Th₂OsCl₂ (P3̄m1) by r2SCAN+rVV10 -> density 8.65 g/cm³, cohesive energy 6.32 eV/atom, states at Fermi level 0.23 per eV per atom
C2N4Se2 (C2/m) by r2SCAN+D4 -> energy of formation 0.50 eV per atom